Simulation summary

Task: estimate the DD-RSH-CAM result for interstitial Si in 2H-MoS2 (P63/mmc) (remark: a lower state may be missing; this method missed its lab check).
Answer: (+2/+1) double donor level above the valence band 0.81 eV, (+2/+1) double donor level below the conduction band 0.66 eV, (+1/-2) transition level above the valence band 1.04 eV and (+1/-2) transition level below the conduction band 0.42 eV

Q: What does hybrid DFT (HSE06) give for a Se-for-Si substitution in zinc blende Si0.5Ge0.5 (ordered compound, not a random alloy, M_tot(q = +1) = 1 μB, M_tot(q = 0) = 0 μB)?
A: The (+1/0) donor level above the valence band is 0.79 eV and the (+1/0) donor level below the conduction band is 0.30 eV.

Task: estimate the dielectric-dependent range-separated hybrid r2SCAN result for free-standing phosphorene monolayer with I at one P site (remark: such values missed their lab check).
Answer: (0/-1) acceptor level above the valence band 1.83 eV, (0/-1) acceptor level below the conduction band 0.32 eV and (0/-1) transition level referenced to vacuum -3.93 eV

Q: What does r2SCAN+rVV10 with HSE06 band edges + a polaron self-interaction correction give for a P interstitial defect in cubic zinc telluride (F-43m) (remark: a lower state may be missing; spin-orbit coupling matters here, and is left out; may be too deep; a charge may not be stable)?
A: The (0/-1) acceptor level above the valence band is 1.08 eV and the (0/-1) acceptor level below the conduction band is 1.24 eV.

Task: estimate the r2SCAN+rVV10 result for Janus 2H MoSSe monolayer (no substrate) with substitutional Mo_S (remark: such values missed their lab check).
Answer: (+1/0) donor level above the valence band 0.41 eV, (+1/0) donor level below the conduction band 1.26 eV, (+1/0) transition level referenced to vacuum -5.47 eV, (0/-1) acceptor level above the valence band 1.32 eV, (0/-1) acceptor level below the conduction band 0.35 eV and (0/-1) transition level referenced to vacuum -4.56 eV

Q: What does DD-PBE0 on r2SCAN geometries give for an interstitial Sb atom in amorphous hydrogenated silicon nitride, a-SiN:H, containing 20 at.% H (lowest-energy site per supercell, averaged over supercells) (remark: not checked against measurements; the glass is a bond-switching model; the guest binds to a flaw of the glass in some cells)?
A: The (+3/+2) triple donor level above the valence band is 1.53 eV, the (+2/+1) double donor level above the valence band is 1.90 eV, the (+1/0) donor level above the valence band is 2.65 eV and the (0/-1) acceptor level above the valence band is 3.18 eV.

Q: What does DD-r2SCAN give for a Re-for-Si substitution in beta-silicon nitride (spin magnetic moments of 1 and 2 μB in charge states -4 and -5, respectively, metastable in charge state -4) (remark: one charge is never the lowest (negative U); a lower electronic state was found; an unsure charge correction)?
A: The (-4/-5) transition level above the valence band is 4.94 eV and the (-4/-5) transition level below the conduction band is 2.01 eV.

Task: estimate the HISS result for a Pd-for-Si substitution in quartz (silica) (P3_221) (spin magnetic moments of 1 and 0 μB in charge states -1 and -2, respectively, metastable in charge state -2) (remark: a lower state was found; this method missed its lab check).
Answer: (-1/-2) double acceptor level above the valence band 5.73 eV and (-1/-2) double acceptor level below the conduction band 3.25 eV

Task: estimate the DD-RSH-CAM result for a Ga-for-As substitution in alpha-arsenic selenide (4e Wyckoff site, 3 Se neighbours, mean distance 2.42 Å) (remark: a charge may not be stable; a lower state may be missing).
Answer: (0/-2) transition level above the valence band 2.15 eV and (0/-2) transition level below the conduction band 0.03 eV

Q: What does DD-r2SCAN give for Ta on Al's site in α-Al2O3 (R-3c) (in its lowest form at each charge) (remark: not checked against measurements)?
A: The (+1/0) donor level above the valence band is 6.53 eV, the pressure dependence of the (+1/0) level above E_V, d(E_T − E_V)/dP is 7 meV/GPa and the rate of change with pressure of E_C − E_T for the (+1/0) level is 43 meV/GPa.

Q: What does rev-vdW-DF2 give for In adatom on free-standing monolayer 2H-MoSe2 (remark: such values missed their lab check)?
A: The (+1/0) donor level above the valence band is 1.10 eV, the (+1/0) donor level below the conduction band is 0.40 eV, the (+1/0) transition level referenced to vacuum is -4.44 eV, the (0/-1) acceptor level above the valence band is 1.78 eV, the (0/-1) acceptor level below the conduction band is -0.29 eV and the (0/-1) transition level referenced to vacuum is -3.75 eV.

Task: estimate the DD-PBE0 on r2SCAN geometries result for an extra Zn atom in amorphous CaMgSi2O6 (mean over cells' lowest sites) (remark: not checked against measurements; a learned potential made the glass).
Answer: (+2/0) transition level above the valence band 5.55 eV

Q: What does hybrid DFT (HSE06) give for a N-for-Se substitution in γ-indium monoselenide (R3m) (Wyckoff 3a site, 3-fold coordinated by In, mean neighbour distance 2.65 Å) (remark: not checked against measurements)?
A: The (0/-1) acceptor level above the valence band is 0.30 eV and the (0/-1) acceptor level below the conduction band is 0.86 eV.

Q: What does DFT (r2SCAN) give for one Ga interstitial in FSG (SiOF) with 7% F (lowest-energy site per supercell, averaged over supercells) (remark: not checked against measurements; the glass is a bond-switching model)?
A: The (+1/0) donor level above the valence band is 4.90 eV.

Q: What does DFT (r2SCAN) give for a Mn-for-In substitution in cubic indium(III) oxide (lowest-energy configuration for each charge state) (remark: its two charges lie on unlike sites or axes; one charge would lose its carrier to a band; not checked against measurements)?
A: The (+1/0) donor level above the valence band is 1.74 eV, the pressure dependence of the (+1/0) level above E_V, d(E_T − E_V)/dP is 28 meV/GPa and the rate of change with pressure of E_C − E_T for the (+1/0) level is 6 meV/GPa.

Q: What does hybrid DFT (HSE06) give for a Sr-for-In substitution in zinc blende indium phosphide (remark: a charge may not be stable; not checked against measurements)?
A: The (+1/0) donor level above the valence band is 0.21 eV, the (+1/0) donor level below the conduction band is 1.21 eV, the (0/-1) acceptor level above the valence band is 0.22 eV and the (0/-1) acceptor level below the conduction band is 1.19 eV.

Task: estimate the r2SCAN+rVV10 with spin–orbit coupling result for substitutional P on the Se sublattice next to an adjacent V_Se in the same Se sublayer of unsupported monolayer 2H-WSe2 (remark: such values missed their lab check).
Answer: (0/-1) acceptor level above the valence band 0.37 eV, (0/-1) acceptor level below the conduction band 1.04 eV and (0/-1) transition level referenced to vacuum -4.72 eV

Q: What does r2SCAN with HSE06 band edges + a hydrogenic model with r2SCAN's band mass give for an Y-for-Zn substitution in rhombohedral indium gallium zinc oxide (R3m) (remark: the host's gap may be too narrow; this method missed its lab check)?
A: The (+1/0) donor level above the valence band is 3.00 eV and the (+1/0) donor level below the conduction band is 0.03 eV.

Q: What does dielectric-dependent range-separated hybrid r2SCAN give for Ag_Pt in free-standing monolayer 1T-PtS2 (remark: the defect holds the carrier little better than the perfect sheet does; such values missed their lab check)?
A: The (-1/-2) double acceptor level above the valence band is 3.19 eV, the (-1/-2) double acceptor level below the conduction band is -0.03 eV and the (-1/-2) transition level referenced to vacuum is -4.08 eV.

Q: What does r2SCAN+rVV10 with spin–orbit coupling give for adjacent Se vacancies in the same plane of free-standing monolayer 1T-HfSe2 (remark: a shallow level, mostly set by the cell's size; depends on the cell's size; such values missed their lab check)?
A: The (+1/0) donor level above the valence band is 0.59 eV, the (+1/0) donor level below the conduction band is 0.19 eV and the (+1/0) transition level referenced to vacuum is -5.13 eV.

Task: estimate the hybrid DFT (HSE06) result for a vacant Hf site in baddeleyite-type hafnia (spin magnetic moments of 0 and 1 μB in charge states -2 and -3, respectively, metastable in charge state -2) (remark: one charge is never the lowest (negative U)).
Answer: (-2/-3) triple acceptor level above the valence band 1.72 eV and (-2/-3) triple acceptor level below the conduction band 4.00 eV

Task: estimate the DD-r2SCAN result for a Be-for-Al substitution in 2H-aluminum nitride (lowest-energy configuration for each charge state) (remark: not checked against measurements).
Answer: (0/-1) acceptor level above the valence band 1.54 eV, pressure dependence of the (0/-1) level above E_V, d(E_T − E_V)/dP -13 meV/GPa and rate of change with pressure of E_C − E_T for the (0/-1) level 57 meV/GPa

Task: estimate the hybrid DFT (HSE06) result for a Mg interstitial defect in zinc blende gallium antimonide (remark: an unsure finite-size correction; a lower state may be missing; spin-orbit coupling matters here, and is left out; a less sure level; may be too deep; this method missed its lab check).
Answer: (+2/+1) double donor level above the valence band 0.76 eV and (+2/+1) double donor level below the conduction band 0.12 eV

Task: estimate the HSEsol result for a pair made of a H interstitial defect and a vacant Mg site in B1 magnesium oxide (lowest-energy configuration for each charge state) (remark: not checked against measurements).
Answer: (0/-1) acceptor level above the valence band 0.68 eV, pressure dependence of the (0/-1) level above E_V, d(E_T − E_V)/dP 4 meV/GPa and rate of change with pressure of E_C − E_T for the (0/-1) level 59 meV/GPa